Computed values

Calculations on the N_Si–H_i complex in diamond cubic Si [Fd-3m, #227] (charge 0, C3v symmetry, atom: the defect's H, with 1 Si as neighbours) with r²SCAN yield a single-atom (Einstein) wavenumber (stiffest axis, with all other atoms held) of 2229 cm-1, a single-atom (Einstein) wavenumber (middle axis, with all other atoms held) of 572 cm-1 and a single-atom (Einstein) wavenumber (softest axis, with all other atoms held) of 571 cm-1.
Calculations on La-substituted polar orthorhombic HfO2 with La on 6.25% of cation sites and 1.56% of the O sites vacant to compensate it ((111) layer strained biaxially by -1%, random alloy modelled by a single Hf30La2O63 SQS, no domain walls, long axis as 1 and polarization direction as 3, fluorite taken as the nonpolar reference) with DFT-LDA (remark: not checked against measurements) yield a piezoelectric constant e33 of -1.66 C/m², a piezoelectric constant e31 of -1.09 C/m², a piezoelectric constant e32 of -1.41 C/m², a piezoelectric constant e15 of -0.16 C/m² and a piezoelectric constant e24 of 0.68 C/m².
Calculations on initially bare GaAs(110), after adsorbing 2.2 HF per nm² (1.35 nm² cell) with HSE06//r2SCAN+rVV10 (remark: r2SCAN+rVV10 missed its lab check on level shifts) yield a highest occupied level of the slab's upper half (relative to vacuum) of -5.96 eV and a lowest unoccupied level of the slab's upper half (relative to vacuum) of -4.14 eV.
With HSE06 on r2SCAN geometries, we obtain for an In atom (with a share of the trapped electrons; neighbours O at 2.09, 2.11 and 2.18 Å; nearest metal In at 3.06 Å; 2.81 Å from the defect) at interstitial H (charge -1; as a hydroxyl; nearest metals Zn at 2.5 Å, Zn at 2.6 Å, In at 2.6 Å, In at 2.6 Å and In at 2.8 Å) in a-InZnO (In:Zn = 2:1) (remark: such values missed their lab check, which had only other elements; a learned potential made the glass; it may ionize in a larger cell; metals trap two of the electrons, and in HSE06 such forms are almost never as stable as charge +1; includes a lasting rearrangement of the glass) a quadrupole coupling C_Q of ¹¹⁵In of 176 MHz and a field-gradient asymmetry η of 0.62.
With PBE0-D3(BJ) on r2SCAN+rVV10 geometries, we obtain for one triplet O2 molecule in a-SiCN:H (39 at.% H, Si36N22C28H54) (remark: not checked against measurements; the glass is a bond-switching model; the search can miss sites where the gas takes an electron or reacts) a barrier to permeation (highest point of the easiest path through the glass, relative to the free gas, median over 5 cells) of 0.32 eV and a barrier to diffusion (highest point of the easiest path through the glass, relative to the lowest site, median over 5 cells) of 0.44 eV.
With rev-vdW-DF2, we obtain for Ni(tmeda)Cl adsorbed on Ni-terminated δ-Ni2Si(100) (axes b < a < c) (tmeda: tetramethylethylenediamine) (remark: some starts fell apart, so it may be short-lived) a shortest bond from adsorbate Ni to surface Si of 2.29 Å, a shortest bond from adsorbate Ni to surface Ni of 2.50 Å, a shortest bond from adsorbate N to surface Ni of 2.08 Å, a shortest bond from adsorbate Cl to surface Ni of 2.35 Å, a Ni-N bond length within the adsorbate of 2.20 Å and a longest C-N bond length within the adsorbate of 1.50 Å.
Calculations on a substitutional B impurity at a lattice site 2.4 Å beneath the (111) surface of Al (boron relaxes away from the ideal site) with rev-vdW-DF2 (remark: this method missed its lab check on pure metals; a whole plane shifted sideways, so it may depend on the slab's size; metastable, as a structure with a displaced host atom lies lower) yield a substitution energy (B taken from gaseous BH3 minus 3/2 H2, Al returned to solid Al) of 0.52 eV and a segregation energy (from the like site 4.7 Å deep, negative if this site is favored) of -0.15 eV.
Calculations on the point defect Va_Hf in ordered Hf0.5Zr0.5O2 [Pc, #7] (ordered phase of the alloy, minimum-energy defect configuration at each q) with r²SCAN (remark: not checked against measurements) yield a transition level above valence band (-2/-4) of 1.08 eV, a pressure coefficient of the transition level's height above the valence band (-2/-4) of 16 meV/GPa and a pressure coefficient of the transition level's depth below the conduction band (-2/-4) of -3 meV/GPa.
With LAK, we obtain for an O vacancy in a stack of amorphous HfO2 and amorphous SiO2 between TiN(001) electrodes with 1.7 more O per nm² (2.1 Å from the electrode surface plane at interface 1 (a-HfO2), coordinated by 2 Hf + 1 Ti, 8.6×10¹³ cm⁻²) (remark: one site in one model; the defect moves or rebonds away from this site) a number of Bader electrons that the electrode gains from the defect of 1.23.
Calculations on Ir_2/α-cristobalite SiO2(101) with 4.9 single Si–OH groups per nm² (unreacted adsorbed state) with r2SCAN+rVV10 (remark: this method missed its lab check; rests on an intact structure that is metastable against reacting with the surface; the flat form isn't level) yield an energy of the heaped or upright form less the flat-lying form of -0.26 eV.
Calculations on wurtzite GaN with Si on 12.5% of the cation sites and compensating vacancies on 4.17% of the cation sites (stress-free, one quasi-random Ga40Si6N48 cell) with GGA-PBEsol (remark: not checked against measurements) yield a longitudinal sound speed along c at open circuit of 8.04 km/s.
Calculations on an isolated neutral Rb–Te atom pair (spin treatment: unrestricted, state: lowest found) with scalar-relativistic Hartree-Fock (remark: unlike r2SCAN's) yield a net number of unpaired spins (0.4 Å apart) of 3 and a net number of unpaired spins (0.45 Å apart) of 5.
With r2SCAN on r2SCAN+rVV10 geometries, we obtain for a surface Mo atom (bonded to 10 Mo, and to C of the adsorbate; level with the adsorbate-free surface's top heavy atom; one of 4 alike) beside intact adsorbed Ru(EtCp)2 on bare (110)-oriented molybdenum surface (adsorbed at an areal density of 0.89/nm²) (remark: partly dissociated, with a bond stretched by over 18%) a Bader charge of Mo (ground state) of 0.13 e and a Bader charge of Mo (with the core hole, counting its charge) of -0.31 e.
With DD-PBE0, we obtain for N on O's site in amorphous Ga-Zn oxide (Ga:Zn = 5:1) (at an O site originally bonded to Ga at 1.81 Å, Ga at 1.84 Å, Zn at 2.08 Å) (remark: a learned potential made the glass; not checked against measurements, and a related check on crystals missed; one site in one model) a reaction energy of filling the O vacancy (negative if favourable) (from ½N2, charge 0 when empty and -1 when filled, Fermi level at the conduction band minimum) of -0.96 eV and a reaction energy of filling the O vacancy (negative if favourable) (from ½N2, charge +2 when empty and -1 when filled, Fermi level at the conduction band minimum) of -3.27 eV.
With DD-r2SCAN, we obtain for the C_Si–H_i complex in 4H-SiC (lowest-energy structure taken separately for each charge) (remark: not checked against measurements) a lowest principal value of the elastic dipole (positive if it expands the crystal) (charge -1, Fermi level at the valence band top) of -8.7 eV, a middle principal value of the elastic dipole (positive if it expands the crystal) (charge -1, Fermi level at the valence band top) of -8.4 eV and a highest principal value of the elastic dipole (positive if it expands the crystal) (charge -1, Fermi level at the valence band top) of 13.0 eV.
Calculations on a regular Si-Si bond near the interface of Si4O5N2 on Si(001) (1.0 Å into the Si from interface 1, total charge 0, reaction: Si-Si + H2 → Si-H + H-Si) with HSE (remark: one path at one site in one model; not checked against measurements) yield an energy of the initial state relative to the neutral site alone and H2 in the gas of 0.01 eV, an energy of the transition state relative to the neutral site alone and H2 in the gas of 2.22 eV and an energy of the final state relative to the neutral site alone and H2 in the gas of 0.48 eV.
With PBE0-D3(BJ), we obtain for the gas-phase reaction ZnBr2 + HF → ZnFBr + HBr a magnitude of the transition state's imaginary frequency of 51 cm-1, a F-H distance in the transition state (breaking bond) of 1.669 Å, a Zn-Br distance in the transition state (breaking bond) of 2.740 Å, a Br-H distance in the transition state (forming bond) of 1.470 Å and a Zn-F distance in the transition state (forming bond) of 1.796 Å.
Calculations on the reaction O-H* + O-Hf(NEtMe)3* → (O)2Hf(NEtMe)2* + HNEtMe (later ligand exchange; following O-H* + Hf(NEtMe)4 → O-Hf(NEtMe)3* + HNEtMe; the grafted Hf is bonded to two O of the surface) on amorphous InGaZnO4 with 6.9 OH groups per square nanometer (1.16 nm² supercell) with rev-vdW-DF2//r2SCAN+rVV10 (remark: not checked against measurements; may be largely strain; one patch of a glass that a learned potential made; other bonds change too) yield a reaction energy (to the separated products) of 2.19 eV and a desorption energy of the gaseous product of 2.14 eV.
With HSE, we obtain for the point defect B_i in monoclinic HfO2 [P2_1/c, #14] (total magnetic moment 1 μB for q = -2 and 0 μB for q = -3, metastable configuration at q = -2) (remark: one charge is never the lowest (negative U); the host also self-traps holes; such values missed their lab check) an emission width at 0 K (hole capture at charge -3) of 0.47 eV.
Calculations on the aqueous cleavage of the Si-O bond of Si(OH)2-O in the ring Si(OH)2O(SiH2O)4 (a cluster model of SiO2) by acid hydrolysis with H3O⁺ (3 further explicit waters, etchant at 1 mol/L, associative path) with r2SCAN-D4/SMD//B3LYP-D4 (remark: this method missed its lab check; probably too high, as the hydronium must stay beside the bond) yield a Gibbs energy of the reactant complex relative to the separated reactants (25 °C) of 23.3 kJ/mol, a Gibbs energy of the first transition state relative to the separated reactants (Si-O forms, 25 °C) of 72.5 kJ/mol, a Gibbs energy of the first intermediate relative to the separated reactants (adduct, 25 °C) of 72.7 kJ/mol, a Gibbs energy of the second transition state relative to the separated reactants (H transfer, 25 °C) of 82.3 kJ/mol, a Gibbs energy of the second intermediate relative to the separated reactants (adduct, 25 °C) of 81.7 kJ/mol and a Gibbs energy of the third transition state relative to the separated reactants (Si-O breaks and 2 H transfers, 25 °C) of 80.4 kJ/mol.
Calculations on clean NiSi(010) with adsorbed SiF2, face indexed in Pnma with b the shortest axis (associative (non-dissociative) adsorption at 0.89 nm⁻²) with r2SCAN+rVV10 (remark: the thin slab distorts; the surface is metastable, as it has a lower form; at best metastable, as a reacted form is lower in r2SCAN+rVV10) yield a deformation energy of the surface of 0.17 eV, a deformation energy of the adsorbate of 0.02 eV, an interaction energy of the deformed adsorbate and surface of -2.97 eV, a nonlocal dispersion term of the adsorption energy of -0.22 eV, a zero-point energy change on adsorption of 0.06 eV and a highest harmonic wavenumber of the adsorbate of 893 cm-1.
Calculations on the abstraction SiH3N(CH3)2(g) + NH2(g) → SiH2N(CH3)2(g) + NH3(g) with ωB97M-V//ωB97X-D3(BJ) yield a reaction enthalpy at 298 K of -72.3 kJ/mol, a Gibbs energy of reaction at 100 °C and 1 bar of -71.7 kJ/mol, a Gibbs energy of reaction at 200 °C and 1 bar of -71.6 kJ/mol, a Gibbs energy of reaction at 300 °C and 1 bar of -71.4 kJ/mol and a Gibbs energy of reaction at 400 °C and 1 bar of -71.3 kJ/mol.
With DD-PBE0 on HSE06 geometries, we obtain for C on N's site next to a vacancy of N in Si2N2O [Cmc21] (charge -1, spin 1/2, about C1 symmetry, nucleus: N with 3 Si at 1.70 to 1.77 Å, 4.47 Å from the atom with the most spin) an isotropic ¹⁴N hyperfine coupling a of 18.0 MHz, an axial ¹⁴N hyperfine coupling b (A∥ = a + 2b) of 2.78 MHz, a quadrupole coupling eQVzz/h of ¹⁴N of -2.15 MHz and a net spin on the atom (in its Voronoi cell) of 0.056 electrons.
With PBE0-D3(BJ)/SMD//B3LYP-D4 with no outer waters, we obtain for [Ga(H2O)6]³⁺(aq) + C6H4N3⁻(aq) ⇌ [Ga(C6H5N3)(OH)(H2O)4]²⁺(aq) + H2O (ligand, in any protonation state: benzotriazole) (remark: the same calculation in ωB97M-V/SMD missed its lab check; the method's mean absolute error on like measurements is 8.8 log units) a log10 of the binding constant at 25 °C of 16.8.
With LAK + Boltzmann transport with a constant relaxation time, we obtain for Zr9Pt11 [I4/m, #87] (relaxed using the r2SCAN functional) (remark: the same calculation in r2SCAN missed its lab check on Hall coefficients for a constant mean free path; the mean Hall coefficient's sign depends on the scattering that is assumed) an ordinary weak-field Hall coefficient at 295 K (negative if electron-like) (field along a) of -1.93 ×10⁻¹⁰ m³/C, an ordinary weak-field Hall coefficient at 295 K (negative if electron-like) (field along c) of 4.58 ×10⁻¹⁰ m³/C and an ordinary weak-field Hall coefficient at 295 K (negative if electron-like) (averaged over directions) of 0.244 ×10⁻¹⁰ m³/C.
Calculations on the reaction [C4H9S]* + Ru(dmbd)(CO)3 → [C4H9S]Ru(dmbd)(CO)2* + CO (Ru(dmbd)(CO)3 = tricarbonyl(2,3-dimethylbutadiene)ruthenium) at a full inhibitor layer of butanethiol (bound by BuSH → C4H9S* + ½ H2; 5.7 per nm²) on Ru (0001), bare (A = 1.57 nm², P = 10 Pa) with transition-state theory on r2SCAN+rVV10 (remark: not checked against measurements; from a constrained structure, not a true saddle; the final products' energy is unknown; with estimated vibrations) yield a log10 of the net rate per site in s⁻¹, ignoring competing reactions (150 °C) of -73.7, a log10 of the net rate per site in s⁻¹, ignoring competing reactions (250 °C) of -60.2 and a log10 of the net rate per site in s⁻¹, ignoring competing reactions (350 °C) of -50.9.
Calculations on tetrakis(dimethylamido)hafnium adsorbed on a full inhibitor layer of butanal (bound by butanal + H* → C4H9O*; 3.0 per nm²), less one molecule per cell, on hydroxylated monoclinic ZrO2(-111), with 4.5 bridging OH per nm² (1.33 nm² cell) with transition-state theory on ωB97M-V//r2SCAN+rVV10 (remark: not checked against measurements; with estimated vibrations) yield a Arrhenius activation energy of molecular desorption (250 °C) of 2.41 eV, a log10 of the rate constant of molecular desorption in s⁻¹ (150 °C) of -3.6, a log10 of the rate constant of molecular desorption in s⁻¹ (250 °C) of 1.9 and a log10 of the rate constant of molecular desorption in s⁻¹ (350 °C) of 5.6.
Calculations on a C atom (bonded to 3 H and Al; one of 2 alike) of intact adsorbed AlMe2(OiPr) on hydroxylated α-Al2O3(0001) slab carrying 15.3 bridging OH groups per square nanometer of surface (adsorbed at an areal density of 0.73/nm²) with PBEsol ΔSCF on r2SCAN+rVV10 geometries (remark: its lab check passed, but had no case like this) yield a core-level C 1s binding energy (from the vacuum level of the adsorbate-free surface, calibrated to one measured line) of 287.54 eV.
With harmonic transition-state theory on r2SCAN+rVV10//rev-vdW-DF2, we obtain for SiBrCH3* → SiCH3* + Br* on the Si-terminated TaSi2(10-12) surface (remark: the same calculation in rev-vdW-DF2 missed its lab check on barriers) a log10 of the forward rate constant in s⁻¹ (200 °C) of 10.8, a log10 of the forward rate constant in s⁻¹ (300 °C) of 11.1, a log10 of the forward rate constant in s⁻¹ (400 °C) of 11.3 and a log10 of the backward rate constant in s⁻¹ (300 °C, per site at unit coverages) of 3.5.
With GGA-PBEsol, we obtain for Si at the coincidence interface of Mo(110) with Si-terminated 3C-SiC(111) (1 solute per 0.84 nm², 6:5 surface unit cell match, twist angle 19.5°, SiC strain 2.3% and 0.2%) (remark: the same calculation in r2SCAN missed its lab check; an idealized interface, with no sites tried inside the SiC; includes a transfer of charge that parted faces wouldn't have) a Rice-Wang change in the work of separation per solute atom (negative if embrittling) (solute on the SiC fracture surface) of -0.17 eV.
With HSE, we obtain for the H_i–N_i complex in wurtzite AlN (charge -1, spin 1/2, about Cs symmetry, nucleus: Al with 5 N at 1.93 to 2.00 Å, 1.93 Å from the atom with the most spin) (remark: this charge is never the stable one; the isotropic part lacks core polarization) a principal ²⁷Al hyperfine value (smallest in size) of 5.72 MHz, a principal ²⁷Al hyperfine value (middle in size) of -10.3 MHz and a principal ²⁷Al hyperfine value (largest in size) of -11.1 MHz.
With ωB97M-V//ωB97X-D3(BJ), we obtain for gaseous VH2 (name: vanadium dihydride) a ground-state spin multiplicity of 4.